We ran HSE06 on r2SCAN geometries on an O atom (bonded to 1 In and 3 Zn; to 2 In and 2 Zn without the defect; 2.62 Å from the defect) at an O vacancy (charge +2; the missing O was bonded to 1 In and 3 Zn; nearest metals Zn at 1.8 Å, Zn at 2.4 Å, Zn at 2.5 Å, Zn at 2.9 Å and In at 3.2 Å) in non-crystalline In–Ga–Zn oxide with [In]:[Ga]:[Zn] = 5:1:6 (remark: such values missed their lab check; a learned potential made the glass) and found that its oxygen-17 quadrupolar coupling C_Q is -3.62 MHz.

When an O atom (bonded to 2 In, 1 Ga and 1 Zn; 3.51 Å from the defect) at an O vacancy (charge +2; the missing O was bonded to 1 Ga and 3 Zn; nearest metals Zn at 2.1 Å, Zn at 2.4 Å, Ga at 2.5 Å, Ga at 2.9 Å and Zn at 3.2 Å) in non-crystalline In–Ga–Zn oxide with [In]:[Ga]:[Zn] = 1:3:6 is calculated with LAK on r2SCAN geometries (remark: such values missed their lab check; a learned potential made the glass; the structure isn't a minimum in HSE06; includes a lasting rearrangement of the glass), the oxygen-17 quadrupolar coupling C_Q is -1.91 MHz.

When an O atom (bonded to 2 In and 1 Ga at 1.90 to 2.05 Å) in a-InGaO (In:Ga = 3:1) (quenched structure 1, no defects) is calculated with HSE06 on r2SCAN geometries (remark: such values missed their lab check; a learned potential made the glass), the oxygen-17 quadrupolar coupling C_Q is 6.12 MHz.

When an O atom (bonded to 1 In, 1 Ga and 2 Zn at 1.90 to 2.22 Å) in amorphous InGaZnO₄ with a low mass density of 5.53 g cm⁻³ (quenched structure 4, no defects) is calculated with LAK on r2SCAN geometries (remark: such values missed their lab check; a learned potential made the glass), the oxygen-17 quadrupolar coupling C_Q is 2.83 MHz.

We ran r2SCAN on an O atom (bonded to 3 In and 1 Zn; 3.53 Å from the defect) at an O vacancy (charge 0; the missing O was bonded to 3 In; nearest metals In at 1.8 Å, In at 1.8 Å, In at 2.1 Å, Ga at 3.6 Å and Zn at 3.7 Å) in non-crystalline In–Ga–Zn oxide with [In]:[Ga]:[Zn] = 3:1:2 (remark: such values missed their lab check; a learned potential made the glass) and found that its oxygen-17 quadrupolar coupling C_Q is -1.61 MHz and its quadrupole asymmetry parameter η is 0.78.

When an O atom (bonded to 3 Ga; 1.79 Å from the defect) at interstitial H (charge -1; as a hydroxyl; nearest metals Zn at 2.3 Å, Zn at 2.4 Å, Ga at 2.5 Å, Ga at 2.6 Å and In at 2.6 Å) in amorphous In-Ga-Zn oxide (In:Ga:Zn = 3:1:1) is calculated with r2SCAN (remark: such values missed their lab check; a learned potential made the glass; it may ionize in a larger cell; metals trap two of the electrons, and in HSE06 such forms are almost never as stable as charge +1), the oxygen-17 quadrupolar coupling C_Q is 4.61 MHz and the quadrupole asymmetry parameter η is 0.35.

We ran r2SCAN on an O atom (bonded to 4 Ga; 3.07 Å from the defect) at interstitial H (charge +1; as a hydroxyl; nearest metals Ga at 2.5 Å, Ga at 2.6 Å, Ga at 2.9 Å, Ga at 3.0 Å and Ga at 3.3 Å) in Ga₂O₃ (amorphous) (remark: such values missed their lab check; a learned potential made the glass) and found that its oxygen-17 quadrupolar coupling C_Q is 3.67 MHz and its quadrupole asymmetry parameter η is 0.31.

We ran LAK on r2SCAN geometries on an O atom (bonded to 1 In, 1 Ga and 1 Zn; 3.86 Å from the defect) at interstitial H (charge +1; as a hydroxyl; nearest metals Zn at 2.4 Å, In at 2.4 Å, Zn at 2.5 Å, Zn at 2.7 Å and Zn at 2.7 Å) in non-crystalline In–Ga–Zn oxide with [In]:[Ga]:[Zn] = 1:3:2 (remark: such values missed their lab check; a learned potential made the glass) and found that its oxygen-17 quadrupolar coupling C_Q is 4.94 MHz.

We ran HSE06 on r2SCAN geometries on an O atom (bonded to 2 Ga and 2 Zn at 1.87 to 2.10 Å) in a-GaZnO (Ga:Zn = 1:1) (quenched structure 2, no defects) (remark: such values missed their lab check; a learned potential made the glass) and found that its oxygen-17 quadrupolar coupling C_Q is 3.12 MHz.

When an O atom (bonded to 2 In and 1 Ga; 3.59 Å from the defect) at interstitial H (charge -1; as a hydroxyl; nearest metals Ga at 2.7 Å, In at 2.7 Å, In at 2.8 Å, In at 2.9 Å and In at 3.1 Å) in non-crystalline In–Ga–Zn oxide with [In]:[Ga]:[Zn] = 2:2:1 is calculated with HSE06 on r2SCAN geometries (remark: such values missed their lab check; a learned potential made the glass; metals trap two of the electrons, and in HSE06 such forms are almost never as stable as charge +1), the oxygen-17 quadrupolar coupling C_Q is 4.59 MHz.

We ran r2SCAN on an O atom (bonded to 2 In and 1 Ga; 3.27 Å from the defect) at interstitial H (charge -1; as a hydroxyl; nearest metals Ga at 2.4 Å, Zn at 2.5 Å, In at 2.6 Å, Zn at 2.7 Å and Ga at 3.1 Å) in non-crystalline In–Ga–Zn oxide with [In]:[Ga]:[Zn] = 2:1:1 (remark: such values missed their lab check; a learned potential made the glass; metals trap two of the electrons, and in HSE06 such forms are almost never as stable as charge +1; includes a lasting rearrangement of the glass) and found that its oxygen-17 quadrupolar coupling C_Q is 4.58 MHz and its quadrupole asymmetry parameter η is 0.39.

We ran HSE06 on r2SCAN geometries on an O atom (bonded to 1 Ga and 3 Zn; 3.83 Å from the defect) at interstitial H (charge +1; as a hydroxyl; nearest metals Ga at 2.5 Å, Zn at 2.5 Å, Zn at 2.5 Å, Zn at 2.6 Å and Zn at 2.9 Å) in non-crystalline In–Ga–Zn oxide with [In]:[Ga]:[Zn] = 1:1:4 (remark: such values missed their lab check; a learned potential made the glass) and found that its oxygen-17 quadrupolar coupling C_Q is 2.42 MHz.

When an O atom (bonded to 3 In and 1 Zn; 3.87 Å from the defect) at interstitial H (charge +1; as a hydroxyl; nearest metals Zn at 2.3 Å, Zn at 2.4 Å, Zn at 2.8 Å, In at 2.9 Å and Zn at 2.9 Å) in non-crystalline In–Ga–Zn oxide with [In]:[Ga]:[Zn] = 4:2:3 is calculated with LAK on r2SCAN geometries (remark: such values missed their lab check; a learned potential made the glass), the oxygen-17 quadrupolar coupling C_Q is -2.39 MHz.

We ran LAK on r2SCAN geometries on an O atom (bonded to 1 In and 2 Zn; to 1 In and 3 Zn without the defect; 3.20 Å from the defect) at interstitial H (charge -1; as a hydroxyl; nearest metals Zn at 2.4 Å, Zn at 2.5 Å, Zn at 2.6 Å, In at 2.8 Å and Zn at 3.1 Å) in non-crystalline In–Ga–Zn oxide with [In]:[Ga]:[Zn] = 1:1:2 (remark: such values missed their lab check; a learned potential made the glass; it may ionize in a larger cell; metals trap two of the electrons, and in HSE06 such forms are almost never as stable as charge +1) and found that its oxygen-17 quadrupolar coupling C_Q is 4.19 MHz.

We ran r2SCAN on an O atom (bonded to 2 Ga and 1 Zn; 3.27 Å from the defect) at interstitial H (charge -1; as a hydroxyl; nearest metals Ga at 2.4 Å, Ga at 2.4 Å, Ga at 2.5 Å, In at 2.7 Å and In at 2.9 Å) in non-crystalline In–Ga–Zn oxide with [In]:[Ga]:[Zn] = 1:4:1 (remark: such values missed their lab check; a learned potential made the glass; metals trap two of the electrons, and in HSE06 such forms are almost never as stable as charge +1; includes a lasting rearrangement of the glass) and found that its oxygen-17 quadrupolar coupling C_Q is 5.06 MHz and its quadrupole asymmetry parameter η is 0.58.

We ran LAK on r2SCAN geometries on an O atom (bonded to 2 In, 1 Ga and 1 Zn; 3.04 Å from the defect) at an O vacancy (charge 0; the missing O was bonded to 2 In and 1 Zn; nearest metals In at 1.4 Å, In at 2.1 Å, Zn at 2.2 Å, In at 3.2 Å and Zn at 3.3 Å) in non-crystalline In–Ga–Zn oxide with [In]:[Ga]:[Zn] = 5:1:3 (remark: such values missed their lab check; a learned potential made the glass) and found that its oxygen-17 quadrupolar coupling C_Q is 1.90 MHz.